Computed values

compound  symmetry  case  method  remark  result
orthorhombic AgCNSe  #58  with the lattice vectors of AgCNS  GW (G0W0 from HSE06)  -  theoretical smallest direct gap 3.712 eV
trigonal Zr3C2N  #164  -  HSE06  -  elastic constant C33 491.2 GPa; elastic constant C44 192.1 GPa; Poisson's ratio (Hill average) 0.196; longitudinal speed of sound in a polycrystal 8.550 km/s; transverse speed of sound in a polycrystal 5.257 km/s; elastic Debye temperature 742.6 K
tetragonal AuCuSc2Te4  #121  -  PBEsol  doubtful  mean electronic relative permittivity 11.40; long-wavelength refractive index (mean over directions) 3.377
InTe  R3m  -3% biaxial strain in the (0001) plane  PET-MAD-S 1.6+D3(BJ) (machine-learned potential)  without LO-TO splitting  top optical phonon 218 cm-1